amorphous In-Zn-O with In:Zn = 2:1, O atom (bonded to 3 In; to 4 In without the defect; 2.74 Å from the defect) at an O vacancy (charge 0; the missing O was bonded to 3 In; nearest metals In at 1.3 Å, In at 1.7 Å, In at 3.4 Å, Zn at 3.5 Å and In at 3.5 Å) by LAK on r2SCAN geometries (remark: such values missed their lab check; a learned potential made the glass; the structure isn't a minimum in HSE06; it may ionize in a larger cell; includes a lasting rearrangement of the glass) -> ¹⁷O quadrupole coupling constant (C_Q) 4.58 MHz
amorphous In-Ga oxide (In:Ga = 1:2), O atom (bonded to 1 In and 2 Ga at 1.84 to 2.12 Å), defect-free, quenched sample 5 by LAK on r2SCAN geometries (remark: such values missed their lab check; a learned potential made the glass) -> ¹⁷O quadrupole coupling constant (C_Q) 4.66 MHz
amorphous In-Ga-O with In:Ga = 2:1, O atom (bonded to 3 In at 2.02 to 2.15 Å), sample 5, generated by quenching, no defect introduced by LAK on r2SCAN geometries (remark: such values missed their lab check; a learned potential made the glass) -> ¹⁷O quadrupole coupling constant (C_Q) 4.56 MHz
amorphous Ga-Zn oxide (Ga:Zn = 1:2), O atom (bonded to 1 Ga and 3 Zn; 2.75 Å from the defect) at an O vacancy (charge +2; the missing O was bonded to 4 Zn; nearest metals Zn at 2.4 Å, Zn at 2.5 Å, Zn at 2.7 Å, Zn at 2.8 Å and Zn at 3.2 Å) by HSE06 on r2SCAN geometries (remark: such values missed their lab check; a learned potential made the glass) -> ¹⁷O quadrupole coupling constant (C_Q) 2.47 MHz
amorphous In-Ga-Zn-O (In:Ga:Zn = 1:1:4), O atom (bonded to 1 In, 1 Ga and 1 Zn; 3.74 Å from the defect) at interstitial H (charge -1; as H on metal; nearest metals Zn at 1.7 Å, In at 2.0 Å, Zn at 2.8 Å, In at 3.3 Å and Zn at 3.4 Å) by HSE06 on r2SCAN geometries (remark: such values missed their lab check; a learned potential made the glass; usually not the lowest form at this charge) -> ¹⁷O quadrupole coupling constant (C_Q) 4.88 MHz
amorphous In-Ga-Zn-O (In:Ga:Zn = 1:2:1), O atom (bonded to 2 In and 1 Ga at 1.82 to 2.09 Å), sample 8, generated by quenching, no defect introduced by r2SCAN with semicore states (remark: such values missed their lab check; a learned potential made the glass) -> ¹⁷O quadrupole coupling constant (C_Q) 5.20 MHz
amorphous In-Ga-Zn-O (In:Ga:Zn = 3:2:1), O atom (bonded to 2 In and 1 Ga; 2.79 Å from the defect) at an O vacancy holding two H (charge +2; as one H on metal and a hydroxyl; the missing O was bonded to 1 In, 1 Ga and 1 Zn; nearest metals Zn at 1.9 Å, Ga at 1.9 Å, In at 2.3 Å, Ga at 3.3 Å and In at 3.7 Å) by r2SCAN (remark: such values missed their lab check; a learned potential made the glass) -> ¹⁷O quadrupole coupling constant (C_Q) 5.03 MHz, quadrupolar asymmetry parameter ηQ 0.45
amorphous In-Ga-O with In:Ga = 1:5, O atom (bonded to 3 Ga; 3.16 Å from the defect) (the lower in coupling of 2 such) at interstitial H (charge -1; as a hydroxyl; nearest metals Ga at 2.3 Å, Ga at 2.8 Å, Ga at 2.8 Å, Ga at 2.8 Å and Ga at 3.2 Å) by HSE06 on r2SCAN geometries (remark: such values missed their lab check; a learned potential made the glass; the structure isn't a minimum in HSE06; metals trap two of the electrons, and in HSE06 such forms are almost never as stable as charge +1) -> ¹⁷O quadrupole coupling constant (C_Q) 5.28 MHz
amorphous Ga-Zn-O with Ga:Zn = 1:1, O atom (bonded to 1 Ga and 2 Zn at 1.84 to 1.94 Å), sample 8, generated by quenching, no defect introduced by LAK on r2SCAN geometries (remark: such values missed their lab check; a learned potential made the glass) -> ¹⁷O quadrupole coupling constant (C_Q) 3.81 MHz
amorphous In-Ga-Zn oxide (In:Ga:Zn = 2:3:1), O atom (bonded to 1 In and 2 Ga; 3.82 Å from the defect) at an O vacancy (charge +2; the missing O was bonded to 1 In and 2 Ga; nearest metals In at 2.0 Å, Ga at 2.3 Å, Ga at 2.5 Å, Ga at 3.5 Å and Ga at 3.7 Å) by r2SCAN (remark: such values missed their lab check; a learned potential made the glass; includes a lasting rearrangement of the glass) -> ¹⁷O quadrupole coupling constant (C_Q) 4.75 MHz, quadrupolar asymmetry parameter ηQ 0.23
amorphous In-Ga-Zn-O (In:Ga:Zn = 2:1:3), O atom (bonded to 1 In, 1 Ga and 2 Zn at 1.86 to 2.18 Å), sample 7, generated by quenching, no defect introduced by LAK on r2SCAN geometries (remark: such values missed their lab check; a learned potential made the glass) -> ¹⁷O quadrupole coupling constant (C_Q) 2.61 MHz
amorphous In-Zn-O with In:Zn = 1:2, O atom (bonded to 1 In and 3 Zn at 1.94 to 2.18 Å), sample 6, generated by quenching, no defect introduced by LAK on r2SCAN geometries (remark: such values missed their lab check; a learned potential made the glass) -> ¹⁷O quadrupole coupling constant (C_Q) 2.55 MHz
amorphous Ga-Zn-O with Ga:Zn = 5:1, O atom (bonded to 3 Ga; 3.94 Å from the defect) at an O vacancy holding two H (charge 0; as two H on metals; the missing O was bonded to 3 Ga; nearest metals Ga at 1.7 Å, Ga at 1.9 Å, Ga at 2.0 Å, Ga at 3.2 Å and Zn at 3.2 Å) by r2SCAN (remark: such values missed their lab check; a learned potential made the glass; includes a lasting rearrangement of the glass) -> ¹⁷O quadrupole coupling constant (C_Q) 4.72 MHz, quadrupolar asymmetry parameter ηQ 0.71
amorphous In-Ga-O with In:Ga = 1:1, O atom (bonded to 3 In and 1 Ga; 3.06 Å from the defect) at an O vacancy holding one H (charge +1; as H on metal; the missing O was bonded to 1 In and 2 Ga; nearest metals Ga at 1.6 Å, In at 2.2 Å, Ga at 2.8 Å, In at 3.4 Å and Ga at 3.6 Å) by r2SCAN (remark: such values missed their lab check; a learned potential made the glass; includes a lasting rearrangement of the glass) -> ¹⁷O quadrupole coupling constant (C_Q) 2.02 MHz, quadrupolar asymmetry parameter ηQ 0.40
amorphous In-Ga-Zn-O (In:Ga:Zn = 3:1:1), O atom (bonded to 3 In at 1.99 to 2.13 Å), sample 6, generated by quenching, no defect introduced by LAK on r2SCAN geometries (remark: such values missed their lab check; a learned potential made the glass; the sign means little, as η is near 1) -> ¹⁷O quadrupole coupling constant (C_Q) 4.17 MHz
amorphous In-Zn oxide (In:Zn = 5:1), O atom (bonded to 3 In and 1 Zn at 2.00 to 2.43 Å), defect-free, quenched sample 4 by r2SCAN with semicore states (remark: such values missed their lab check; a learned potential made the glass) -> ¹⁷O quadrupole coupling constant (C_Q) 5.56 MHz
amorphous In-Ga-Zn oxide (In:Ga:Zn = 1:3:2), O atom (bonded to 1 In, 2 Ga and 1 Zn; to 1 In, 1 Ga and 1 Zn without the defect; 3.60 Å from the defect) at an O vacancy holding two H (charge +2; as one H on metal and a hydroxyl; the missing O was bonded to 2 Ga and 2 Zn; nearest metals Zn at 1.5 Å, Ga at 1.9 Å, Zn at 2.2 Å, Ga at 2.3 Å and Ga at 3.3 Å) by r2SCAN (remark: such values missed their lab check; a learned potential made the glass) -> ¹⁷O quadrupole coupling constant (C_Q) -2.32 MHz, quadrupolar asymmetry parameter ηQ 0.86
low-density amorphous InGaZnO4 (5.53 g/cm³), O atom (bonded to 3 In; 2.95 Å from the defect) at an O vacancy with one H 2.5 Å away (charge -1; as H on metal; the missing O was bonded to 4 In; the metals nearest to the vacant site are In at 1.9 Å, In at 2.0 Å, In at 2.5 Å, In at 2.7 Å and Ga at 3.6 Å) by HSE06 on r2SCAN geometries (remark: such values missed their lab check; a learned potential made the glass; metals trap two of the electrons, and in HSE06 such forms are almost never as stable as charge +1; includes a lasting rearrangement of the glass) -> ¹⁷O quadrupole coupling constant (C_Q) 3.70 MHz
amorphous In-Ga-Zn-O (In:Ga:Zn = 1:4:1), O atom (bonded to 2 Ga and 1 Zn; 1.63 Å from the defect) at an O vacancy holding two H (charge +2; as one H on metal and a hydroxyl; the missing O was bonded to 3 Ga and 1 Zn; nearest metals Ga at 1.8 Å, Ga at 2.0 Å, Ga at 2.4 Å, Zn at 2.7 Å and Ga at 3.5 Å) by LAK on r2SCAN geometries (remark: such values missed their lab check; a learned potential made the glass) -> ¹⁷O quadrupole coupling constant (C_Q) 4.01 MHz
amorphous In-Ga-Zn-O (In:Ga:Zn = 1:3:6), O atom (bonded to 1 Ga and 3 Zn at 1.82 to 2.04 Å), sample 6, generated by quenching, no defect introduced by LAK on r2SCAN geometries (remark: such values missed their lab check; a learned potential made the glass) -> ¹⁷O quadrupole coupling constant (C_Q) -3.00 MHz
amorphous Ga-Zn-O with Ga:Zn = 2:1, O atom (of a hydroxyl; neighbours Ga at 1.86 Å (which has 4 O), Ga at 2.00 Å (5 O); H at 0.979 Å; 0.98 Å from the defect) at interstitial H (charge -1; as a hydroxyl; nearest metals Ga at 2.4 Å, Ga at 2.6 Å, Ga at 2.9 Å, Zn at 3.0 Å and Ga at 3.1 Å) by LAK on r2SCAN geometries (remark: such values missed their lab check; a learned potential made the glass; metals trap two of the electrons) -> ¹⁷O quadrupole coupling constant (C_Q) 7.40 MHz, quadrupolar asymmetry parameter ηQ 0.73
Ga2O3 in the amorphous state, O atom (bonded to 3 Ga; 2.92 Å from the defect) at interstitial H (charge +1; as a hydroxyl; nearest metals Ga at 2.4 Å, Ga at 2.5 Å, Ga at 3.0 Å, Ga at 3.1 Å and Ga at 3.2 Å) by r2SCAN (remark: such values missed their lab check; a learned potential made the glass) -> ¹⁷O quadrupole coupling constant (C_Q) 4.33 MHz, quadrupolar asymmetry parameter ηQ 0.38
amorphous Ga-Zn-O with Ga:Zn = 1:5, O atom (bonded to 4 Zn; 2.77 Å from the defect) at an O vacancy holding two H (charge +2; as one H on metal and a hydroxyl; the missing O was bonded to 4 Zn; nearest metals Zn at 1.9 Å, Zn at 2.0 Å, Zn at 2.4 Å, Zn at 2.7 Å and Zn at 3.5 Å) by r2SCAN (remark: such values missed their lab check; a learned potential made the glass) -> ¹⁷O quadrupole coupling constant (C_Q) 4.26 MHz, quadrupolar asymmetry parameter ηQ 0.42
amorphous In-Zn oxide (In:Zn = 1:1), O atom (bonded to 3 In and 1 Zn; 3.00 Å from the defect) at an O vacancy with one H 3.4 Å away (charge -1; as H on metal; the missing O was bonded to 3 In and 1 Zn; the metals nearest to the vacant site are Zn at 1.6 Å, In at 1.9 Å, In at 1.9 Å, In at 2.8 Å and In at 3.4 Å) by HSE06 on r2SCAN geometries (remark: such values missed their lab check; a learned potential made the glass; it may ionize in a larger cell; metals trap two of the electrons, and in HSE06 such forms are almost never as stable as charge +1) -> ¹⁷O quadrupole coupling constant (C_Q) -1.29 MHz